m-hafnium oxide, titanium in an interstitial position, charge +1, spin 1/2, about Ci symmetry, nucleus: Hf with 7 O at 2.03 to 2.24 Å, 3.3 Å from the atom with the most spin, mean of 2 alike by HSE06 (remark: hardly checked against measurements for such a metal; the isotropic part lacks core polarization) → A_iso(¹⁷⁷Hf) 2.45 MHz, ¹⁷⁷Hf dipolar HFC A_dip (A∥ = A_iso + 2A_dip) 0.17 MHz